First-principles data

Task: estimate the DFT-PBEsol result for trigonal Ti3W2Ta4 (#164).
Answer: lowest optical phonon frequency at Γ (imaginary shown as negative) 60.59 cm^-1, ab-plane electron-phonon resistivity at 300 K 42.07 μΩ-cm, phonon-limited resistivity along the c axis at 300 K 41.42 μΩ-cm, λep 0.924 and electronic mean free path at T = 300 K 1.938 nm